compound & system & method & remark & QCC C_Q for In-115 [MHz] & quadrupole asymmetry parameter η \\
\hline
a-InGaZnO₄ (cooling rate 3 K/ps) & In atom (bonded to 6 O; 3.93 Å from the defect) at an O vacancy holding one H (charge +1; as H on metal; the missing O was bonded to 1 Ga and 2 Zn; nearest metals Ga at 1.5 Å, Zn at 2.0 Å, Zn at 2.6 Å, Ga at 2.9 Å and Ga at 2.9 Å) & r²SCAN & such values missed their lab check, which had only other elements; a learned potential made the glass; includes a lasting rearrangement of the glass & 193 & 0.81 \\